Within rVV10, a neutral Zr interstitial in ZrTi4S10 in P-3m1 (45-atom cell, from the pure elements) (remark: doubtful: the cell, or its vacuum, may be too small for this result) is found to have a formation enthalpy of -2.75 eV.
Within PET-OMat-S (machine-learned potential), a neutral cobalt vacancy (11-fold site) in Co₆MnP₄ in No. 187 (33-atom host supercell, chemical potentials taken from the elemental phases) is found to have a formation enthalpy of 1.26 eV.
Within r2SCAN, neutral antisite gold on the copper sublattice (site 1 of 5) in Bi₃Sn₃Cu₅Au in No. 156 (36-atom host supercell, chemical potentials taken from the elemental phases) is found to have a formation enthalpy of -0.30 eV.
A neutral copper vacancy (site 2 of 2) in CuSr in No. 62 (32-atom supercell, Cu-rich conditions) was studied in HSE06 (remark: doubtful: it includes the strain energy of another functional's geometry), where its formation enthalpy equals 0.34 eV.
Neutral antisite vanadium on the calcium sublattice in Ga₄V₂Ca in No. 139 (28-atom host supercell, chemical potentials taken from the elemental phases) was studied in r2SCAN (remark: doubtful: the cells may be in different spin or electronic states, so their differences needn't come from the stated change), where its formation enthalpy equals 0.80 eV.
Neutral antisite silicon on the antimony sublattice in VSiSb in No. 129 (24-atom host supercell, chemical potentials taken from the elemental phases) was studied in MS0 (remark: doubtful: it includes the strain energy of another functional's geometry), where its formation enthalpy equals 0.61 eV.
A neutral gallium vacancy (site 2 of 3) in Al₂Ga₃InAs₆ in No. 6 (48-atom host supercell, chemical potentials taken from the elemental phases) was studied in HSE06 (remark: doubtful: it includes the strain energy of another functional's geometry), where its formation enthalpy equals 4.51 eV.
The neutral vanadium self-interstitial in MoNbV₂Te₈ in No. 25 (24-atom host supercell, chemical potentials taken from the elemental phases) was studied in rVV10 (remark: doubtful), where its formation enthalpy equals 0.28 eV.
A neutral antimony vacancy (4-fold site) in SnIr₄Sr₂Sb₃ in No. 115 (30-atom host supercell, chemical potentials taken from the elemental phases) was studied in r2SCAN+SOC (remark: doubtful: it includes the strain energy of another functional's geometry), where its formation enthalpy equals 2.77 eV.
Neutral antisite indium on the zirconium sublattice in InAu₃Zr₄ in No. 123 (32-atom host supercell, chemical potentials taken from the elemental phases) was studied in PBEsol, where its formation enthalpy equals 0.49 eV.
Within PET-OMat-S (machine-learned potential), a neutral tungsten vacancy (site 1 of 3) in RuW₅Ta₆ in No. 71 (24-atom host supercell, chemical potentials taken from the elemental phases) is found to have a formation enthalpy of 2.73 eV.
A neutral indium vacancy (site 5 of 5) in ordered InP₀.₈Sb₀.₂ in No. 8 (30-atom host supercell, chemical potentials taken from the elemental phases) was studied in HSE06 (remark: doubtful: it includes the strain energy of another functional's geometry), where its formation enthalpy equals 4.99 eV.
A neutral Sn vacancy in AgSn2 in I4/mmm (27-atom cell, Ag-rich) was studied in PET-OMat-S (machine-learned potential), where its formation enthalpy equals 0.42 eV.
A neutral gallium vacancy in Ga₂Zn₄Ba₃ in No. 12 (27-atom host supercell, chemical potentials taken from the elemental phases) was studied in r2SCAN, where its formation enthalpy equals 1.05 eV.
Within PBEsol, neutral antisite selenium on the silver sublattice in GaZnAgSe₃ in No. 8 (36-atom host supercell, chemical potentials taken from the elemental phases) is found to have a formation enthalpy of 1.60 eV.
A neutral Hf vacancy in Co6Hf2ZrSi6 in C2/m (30-atom cell, from the pure elements) was studied in r2SCAN+rVV10, where its formation enthalpy equals 4.28 eV.
A neutral O vacancy (site 2 of 3) in Ta2O5 in Cmmm (28-atom cell, Ta-rich) was studied in r2SCAN (remark: doubtful: it includes the strain energy of another functional's geometry), where its formation enthalpy equals 1.90 eV.
A neutral selenium vacancy in Zr₃Se₂Te₄ in No. 164 (36-atom host supercell, chemical potentials taken from the elemental phases) was studied in MACE-MPA-0 (machine-learned potential) (remark: doubtful: it includes the strain energy of another functional's geometry), where its formation enthalpy equals 2.69 eV.
A neutral silicon vacancy (next to 3 Pt) in PtIrMg₄Si₂ in No. 187 (32-atom host supercell, chemical potentials taken from the elemental phases) was studied in vdW-DF3-opt1 (remark: doubtful: it includes the strain energy of another functional's geometry), where its formation enthalpy equals 1.52 eV.
The neutral selenium self-interstitial in ordered PbSe₀.₃₇₅Te₀.₆₂₅ in No. 10 (32-atom host supercell, chemical potentials taken from the elemental phases) was studied in vdW-DF3-opt1 (remark: doubtful: it includes the strain energy of another functional's geometry), where its formation enthalpy equals 1.32 eV.
Within MACE-MPA-0 (machine-learned potential), the neutral hydrogen self-interstitial in CeC₃O₆H₃ in No. 160 (26-atom host supercell, chemical potentials taken from the elemental phases) (remark: doubtful) is found to have a formation enthalpy of 0.43 eV.
Within r2SCAN, a neutral rhodium vacancy in Zn₅Cu₂Rh in No. 12 (32-atom host supercell, chemical potentials taken from the elemental phases) is found to have a formation enthalpy of 1.73 eV.
Within HSE06, a neutral mercury vacancy in HgCdBeTe₃ in No. 8 (36-atom host supercell, chemical potentials taken from the elemental phases) (remark: doubtful: it includes the strain energy of another functional's geometry) is found to have a formation enthalpy of 2.51 eV.
Within PBEsol, a neutral O vacancy in Ra2YMoO6 in Fm-3m (30-atom cell, from the pure elements) is found to have a formation enthalpy of 5.89 eV.